harmonic transition-state theory on rev-vdW-DF2 predicts that CH₃C(CH₃)CH₃* → CH₃C(CH₂)CH₃* + H* on Ru(101̄1) (remark: this method missed its lab check on barriers) has a log10 of the forward rate constant in s⁻¹ (200 °C) of 13.0, a log10 of the forward rate constant in s⁻¹ (300 °C) of 13.1, a log10 of the forward rate constant in s⁻¹ (400 °C) of 13.1 and a log10 of the backward rate constant in s⁻¹ (300 °C, per site at unit coverages) of 4.6.